DFT results

compound  space group  system  method  remark  result  expt.
P  Pa-3, #205  at 6 GPa  HSEsol  -  calculated VBM–CBM gap 0.00 eV  P (black phosphorus) at ambient pressure: band gap 0.3 eV (multilayer)
Rb2FeO4  Cmcm, #63  -  PBE0  -  maximum atom-resolved spin moment 1.542 μ_B  -
Ti4NbCo5  P4/mmm, #123  -  DFT-PBEsol  -  magnetization M 0.17 μB/atom  -
Pb7SiC4  P3m1  -  PET-MAD-S 1.6 (machine-learned potential)  -  VRH shear modulus G 11.36 GPa; polycrystalline Young's modulus (Hill) 31.31 GPa; elastic modulus C11 71.98 GPa; elastic modulus C12 33.97 GPa; elastic modulus C13 26.21 GPa; elastic modulus C33 67.70 GPa  -
Cs3RbOI2  Immm, #71  -  DFT-PBEsol  -  volume per atom 43.4 A^3/atom  -
Sr2LaTaO6  C2/m, #12  -  MACE-MPA-0 (machine-learned potential)  -  ΔH_f -3.26 eV atom⁻¹  -
Li2CaPbCl6  R3, #146  uniaxial [0001] strain of +3%  r2SCAN-L  -  effective mass of electrons 1.25 m₀  -
Ba3Si2Ge2  Immm, #71  -  DFT (LDA)  -  electronic DOS in a window of about ±0.2 eV centered on the Fermi energy 0.574 states/eV per atom  -
Ag3TeF8  C222, #21  -  DFT (LDA)  doubtful: it relaxed to a cell whose proportions differ from the given one's by over 8%  volume per atom 16.3 A^3/atom  -
TiSn2Te6  R-3, #148  ordered R-3 structure with 67% unlike-atom pairs  DFT (LDA)  -  electronic DOS in a window of about ±0.4 eV centered on the Fermi energy 0.720 states/eV per atom  -
K2Li4SbAs  Pmm2  +2.25% biaxial strain in the (001) plane  DFT-r2SCAN  -  calculated VBM–CBM gap 1.22 eV  -
Mg4Sn2S3Te3  P3m1, #156  -  DFT-r2SCAN  doubtful: the gap is so narrow that the bands may be inverted  effective mass of electrons 0.27 m₀  -
Ca3NbFe2S9  P-3m1, #164  -  DFT-PBEsol  without LO-TO splitting  top zone-centre optical mode 437 cm⁻¹  -
Zr3Ga3Al2  Pmmm, #47  (100)-plane biaxial strain: +1.5%, cell clamped out of plane  PET-OMat-S (machine-learned potential)  -  ΔE vs. the undeformed cell 5.891 meV atom⁻¹; average of the two in-plane principal stresses (tension taken as positive) 3.233 GPa  -
Na2CrO4  R-3, #148  (0001)-plane biaxial strain: +1%, cell clamped out of plane  DFT (LDA)  -  calculated smallest valence-to-conduction band gap at the same k-point 2.911 eV  -
SrCu2SiS4  I-4  -  DFT-PBEsol  -  configurational energy (I-42m ordering taken as zero) 121.2 meV atom⁻¹  -
In2AlGa2P4As  Cm, #8  -  vdW-DF2  -  calculated smallest valence-to-conduction band gap at the same k-point 0.888 eV  -
CoPtNi3Al5  I4mm, #107  (001)-plane biaxial strain: +1.5%  CHGNet 0.3.0 (machine-learned potential)  -  ΔE vs. the undeformed cell 2.280 meV atom⁻¹; average of the two in-plane principal stresses (tension taken as positive) 2.039 GPa  -
Zn3MgS4  Cmmm, #65  -  DFT-r2SCAN  -  ΔH_f -0.91 eV atom⁻¹  -
Pb3TeSeI2  Cm  -  DFT-r2SCAN  -  effective mass of electrons 0.50 m₀  -
Ni7Pt2  P-31m, #162  -  DFT-PBEsol  -  electronic DOS in a window of about ±0.2 eV centered on the Fermi energy 1.656 states/eV per atom; spin polarization P close to the Fermi level -71.93 %; maximum atom-resolved spin moment 0.689 μ_B  -
Hg2MgTe3  I4/mmm, #139  -  OFR2  -  electronic DOS in a window of about ±0.2 eV centered on the Fermi energy 0.385 states/eV per atom  -
YCrCo6  P4/mmm  -  DFT-PBEsol  doubtful  VRH shear modulus G 77.68 GPa; polycrystalline Young's modulus (Hill) 203.2 GPa; elastic modulus C11 251.1 GPa; elastic modulus C12 138.0 GPa; elastic modulus C13 138.4 GPa; elastic modulus C33 251.8 GPa  -
Na2H16SO12  P-1, #2  -  DFT (LDA)  doubtful  hole effective mass (harmonic mean over directions) 5.636 m₀  -